Calculations on BeCd3Se2Te2 [C2] with SevenNet-0 (machine-learned potential) yield a bulk modulus K of 42 GPa. Calculations on orthorhombic CaO₆SrTi₂ [Imm2, No. 44] with DFT (PBEsol) (remark: doubtful: the cell and its end members may not have kept one structure) yield a ΔE_mix vs. Imma CaTiO₃ and Imma SrTiO₃ of 8.212 meV per atom. With DFT (PBEsol), we obtain for trigonal FK₂O₂Rh [P3̄m1, No. 164] an atomic volume of 14 Å3/atom. Calculations on NaLiZrSe3 [C2/m] (+1.6% biaxial strain in the (001) plane, other dimensions held) with HSE06 hybrid DFT (remark: without LO-TO splitting) yield a top zone-centre optical mode of 277 1/cm. With DFT (PBEsol), we obtain for CaAuSb [P63mc] (+2.4% uniaxial strain along [1-100], other dimensions held) (remark: without LO-TO splitting) a top zone-centre optical mode of 212 1/cm. With MS0, we obtain for tetragonal In₂N₄ScY [I4̄m2, No. 119] ((001) in-plane biaxial strain of +1.5%) an atomic volume of 13 Å3/atom. Calculations on orthorhombic LuPb [Cmcm, No. 63] with HSE06 hybrid DFT yield a DOS near EF (about ±0.2 eV) of 0.414 states/eV per atom and an average Fermi velocity of 6.290 10⁵ m/s. Calculations on orthorhombic ordered PdGe₀.₅Si₀.₅ [Pmc2₁, No. 26] with HSE06 hybrid DFT yield an atomic volume of 15 Å3/atom. Calculations on tetragonal Nb₂PtTi [P4₂/mmc, No. 131] with DFT (PBEsol) yield a bulk modulus K of 209 GPa. With r2SCAN meta-GGA, we obtain for ZrVRu2 [Fm-3m] a heat of formation of -0.4 eV/atom. With DFT-LDA, we obtain for trigonal AlLaO₆W [P312, No. 149] (remark: doubtful: it includes the strain energy of another functional's geometry) a heat of formation of -3.2 eV/atom. Calculations on cubic KSbZn [F4̄3m, No. 216] with DFT (PBEsol) yield an isotropic shear modulus μ (Hill approximation) of 11.24 GPa, a modulus of elasticity (Hill average) of 30.45 GPa, an elastic stiffness coefficient c11 of 80.32 GPa, an elastic stiffness coefficient c12 of 11.90 GPa, an elastic stiffness coefficient c44 of 4.11 GPa and a Poisson's ratio from the Hill-averaged bulk and shear moduli of 0.354. With DFT (PBEsol), we obtain for orthorhombic Nb₅Sn [Cmmm, No. 65] a lowest optical phonon frequency at Γ (imaginary shown as negative) of 89.48 1/cm. With DFT (PBEsol), we obtain for rhombohedral F₆SiSr [R3̄, No. 148] (remark: doubtful: it relaxed to a cell whose proportions differ from the given one's by over 8%; without LO-TO splitting) a top zone-centre optical mode of 694 1/cm. With r2SCAN meta-GGA, we obtain for rhombohedral C₃TaV₅ [R3, No. 146] an intrinsic resistivity at 300 K of 26 μΩ-cm. With DFT (PBEsol), we obtain for Sr2PtH4 [I4/mmm] (-2% biaxial strain in the (001) plane) (remark: without LO-TO splitting) a top zone-centre optical mode of 1990 1/cm. Calculations on cubic Na₂PRb [Fm3̄m, No. 225] with HSE06 hybrid DFT yield an atomic volume of 25 Å3/atom. Calculations on tetragonal GeLaPRu₂ [I4mm, No. 107] ((001) in-plane biaxial strain of +1%) with HSE06 hybrid DFT yield a lowest optical phonon frequency at Γ (imaginary shown as negative) of 115.7 1/cm. With DFT (PBEsol), we obtain for orthorhombic Pd₅Ta [Cmmm, No. 65] ((010) in-plane biaxial strain of +1.6%) an atomic volume of 15 Å3/atom. With DFT (PBEsol), we obtain for Ga2Al2N3Sb [Cmm2] (remark: without LO-TO splitting) a top zone-centre optical mode of 542 1/cm. Calculations on orthorhombic F₄FeLi [Cmmm, No. 65] (under uniaxial strain of +0.8% in the [100] direction) with HSE06 hybrid DFT yield a magnetic moment per atom of 0.0 Bohr magnetons per atom. With PET-OMAD-S+D3(BJ) (machine-learned potential), we obtain for LaYSe4 [C2/m] an isotropic shear modulus μ (Hill approximation) of 18.73 GPa, a modulus of elasticity (Hill average) of 50.75 GPa, a maximum zone-centre vibrational frequency of the computational cell of 259.9 1/cm, a Poisson's ratio from the Hill-averaged bulk and shear moduli of 0.354, a polycrystalline longitudinal elastic wave velocity vl of 3.812 km/s and a vt (polycrystal) of 1.810 km/s. Calculations on rhombohedral LuO₆Sc₃ [R3̄, No. 148] with HSE06 hybrid DFT yield a theoretical smallest valence-to-conduction band gap at the same k-point of 5.920 eV. With non-SCC DFTB (tight binding), we obtain for zinc blende BN (under uniaxial strain of +2.4% in the [111] direction) an E_strain of 6.884 meV per atom and a σ (uniaxial, tension positive) of 13.70 GPa.